Calculated properties

At the HSE12s level, Ge2Si3 (Cm) shows a calculated smallest direct gap of 1.363 eV.
At the r2SCAN meta-GGA level, Pb3SnO (Pm-3m) shows a volume of 25.7 Å³/atom.
According to SOGGA, LiScAlBiO6 (R3) (+3% uniaxial strain along [1-100], other dimensions held) (remark: doubtful) has a mean electronic relative permittivity of 5.274 and a long-wavelength refractive index (mean over directions) of 2.297.
According to DFT-LDA, SnSSe (P21/m) has a calculated smallest direct gap of 0.871 eV.
At the HSE06 hybrid DFT level, BeZn2CdSe4 (P-42m) shows a calculated smallest direct gap of 2.458 eV.
According to WC, Si₇Ge₉ (P3m1) has a volume of 21.6 Å³/atom.
According to GGA-PBEsol, BiNbO4 (Cmc21) has an energy of formation of -2.16 eV/atom.
At the r2SCAN meta-GGA level, Cu₄HfTe₄ (I-42m) (remark: without LO-TO splitting) shows a top optical phonon of 214 cm-1.